an O vacancy with added N near the interface of amorphous Al2O3 on amorphous InGaZn4O7, 2.2 Å into the amorphous InGaZn4O7 from interface 1 by HSE06 (remark: one site in one model; not checked against measurements) → N binding energy at fixed charge state q = +1 (free-atom reference, positive = bound) 3.17 eV, N binding energy at fixed charge state q = 0 (free-atom reference, positive = bound) 4.13 eV, detachment energy of nitrogen as a free atom when the Fermi level lies at the conduction band edge of amorphous InGaZn4O7 4.85 eV
an O vacancy with added N near the interface of amorphous Al2O3 on amorphous InGaZnO4, 2.4 Å into the amorphous InGaZnO4 from interface 1 by r2SCAN (remark: one site in one model; includes a wider rearrangement of the stack; not checked against measurements) → N binding energy at fixed charge state q = +1 (free-atom reference, positive = bound) 3.79 eV
oxygen-vacancy–nitrogen complex near the interface of an amorphous SiO2 film on amorphous InGaZnO4, 2.2 angstroms inside the InGaZnO4 (amorphous) from interface 1 by r2SCAN (remark: one site in one model; a lower structure may be missing; not checked against measurements) → detachment energy of nitrogen as a free atom when the Fermi level lies at the conduction band edge of amorphous InGaZnO4 4.42 eV